PBE0-D3(BJ)/SMD//B3LYP-D4 with no outer waters predicts that the aqueous conversion of [VO2(C6H5O2)(OH)]⁻ (tetrahedral, singlet, ligand bound by 1 phenolic O, protonated at phenolic O) to [VO(C6H4O2)(OH)2(H2O)]⁻ (octahedral, singlet, ligand bound by 2 phenolic O) (balanced by liquid water; ligand, in any protonation state: catecholate) (remark: not checked against measurements) has a standard Gibbs energy change at 25 °C of 21.5 kJ/mol.
ωB97M-V/SMD//B3LYP-D4 with no outer waters gives the aqueous conversion of [RuF(OH)3(H2O)2]⁻ (octahedral, doublet) to [RuF(OH)3]⁻ (square planar, quartet) (liquid water as the balancing species) (remark: not checked against measurements) a standard Gibbs energy change at 25 °C of 1.6 kJ/mol.
ωB97M-V/SMD//B3LYP-D4 with no outer waters predicts that the reaction [Ca(NH3)(OH)(H2O)4]⁺ (octahedral, singlet) → [Ca(NH3)(OH)(H2O)3]⁺ (trigonal bipyramidal, singlet) in water (liquid water as the balancing species) (remark: not checked against measurements) has a standard Gibbs energy change at 25 °C of 17.1 kJ/mol.
LC-ωPBE-D3(BJ)/SMD//B3LYP-D4 with no outer waters gives the aqueous conversion of [Zn(C3H10N2)(H2O)4]²⁺ (octahedral, singlet, ligand bound by 2 amine N) to [Zn(C3H10N2)(H2O)2]²⁺ (tetrahedral, singlet, ligand bound by 2 amine N) (balanced by liquid water; ligand, in any protonation state: 1,3-diaminopropane) (remark: not checked against measurements) a standard Gibbs energy change at 25 °C of -6.6 kJ/mol.
LC-ωPBE-D3(BJ)/SMD//B3LYP-D4 with no outer waters predicts that the aqueous conversion of [Co(C2H2N3)(H2O)5]⁺ (octahedral, quartet, ligand bound by 1 ring N) to [Co(C2H3N3)(OH)(H2O)3]⁺ (trigonal bipyramidal, quartet, ligand bound by 1 ring N, protonated at ring N) (balanced by liquid water; ligand, in any protonation state: 1,2,4-triazole) (remark: not checked against measurements) has a standard Gibbs energy change at 25 °C of 12.0 kJ/mol.
LC-ωPBE-D3(BJ)/SMD//B3LYP-D4 with no outer waters predicts that the aqueous conversion of [Fe(NH2OH)3(H2O)3]³⁺ (octahedral, sextet, ligand bound by 3 O on N, protonated at amine N ×3) to [Fe(NH2OH)3(H2O)3]³⁺ (octahedral, doublet, ligand bound by 3 O on N, protonated at amine N ×3) (ligand, in any protonation state: hydroxylamine) (remark: not checked against measurements) has a standard Gibbs energy change at 25 °C of 58.0 kJ/mol.
PBE0-D3(BJ)/SMD//B3LYP-D4 with no outer waters predicts that the aqueous conversion of [La(C6H5O7)(H2O)6] (tricapped trigonal prismatic, singlet, ligand bound by 3 carboxyl O, protonated at alcohol O) to [La(C6H5O7)(H2O)5] (dodecahedral, singlet, ligand bound by 1 alcohol OH and 2 carboxyl O, protonated at coordinated alcohol O) (balanced by liquid water; ligand, in any protonation state: citrate) (remark: not checked against measurements) has a standard Gibbs energy change at 25 °C of -23.1 kJ/mol.
ωB97M-V/SMD//B3LYP-D4 with no outer waters predicts that the aqueous conversion of [Cu(C3H2O4)(H2O)2]⁻ (T-shaped, singlet, ligand bound by 1 carboxyl O) to [Cu(C3H2O4)(H2O)]⁻ (T-shaped, singlet, ligand bound by 2 carboxyl O) (balanced by liquid water; ligand, in any protonation state: malonate) (remark: not checked against measurements) has a standard Gibbs energy change at 25 °C of -11.7 kJ/mol.
PBE0-D3(BJ)/SMD//B3LYP-D4 with no outer waters gives the aqueous conversion of [Cu(C5H7O2)(H2O)4]⁺ (octahedral, doublet, ligand bound by 2 carbonyl O) to [Cu(C5H7O2)(H2O)2]⁺ (square planar, doublet, ligand bound by 2 carbonyl O) (balanced by liquid water; ligand, in any protonation state: acetylacetonate) (remark: not checked against measurements) a standard Gibbs energy change at 25 °C of -0.6 kJ/mol.
r2SCAN-D4/SMD//B3LYP-D4 with no outer waters predicts that [Ti(OH)4(H2O)2](aq) (distorted O_h, singlet) → [Ti(OH)4(H2O)](aq) (TBP, singlet) (liquid water as the balancing species) (remark: not checked against measurements) has a standard Gibbs energy change at 25 °C of -11.7 kJ/mol.
ωB97M-V/SMD//B3LYP-D4 with 12 explicit outer waters and a learned potential's vibrations gives the aqueous conversion of [La(C3H2O4)(H2O)8]⁺ (tricapped trigonal prismatic, singlet, ligand bound by 1 carboxyl O) to [La(C3H2O4)(H2O)6]⁺ (dodecahedral, singlet, ligand bound by 2 carboxyl O) (balanced by liquid water; ligand, in any protonation state: malonate) (remark: not checked against measurements; unsure by about 10 kJ/mol) a standard Gibbs energy change at 25 °C of 2.0 kJ/mol.
LC-ωPBE-D3(BJ)/SMD//B3LYP-D4 with no outer waters gives the aqueous conversion of [ZrCl3(OH)(H2O)2] (distorted octahedral, singlet) to [ZrCl3(OH)(H2O)3] (capped trigonal prismatic, singlet) (balanced by liquid water) (remark: not checked against measurements) a standard Gibbs energy change at 25 °C of 27.0 kJ/mol.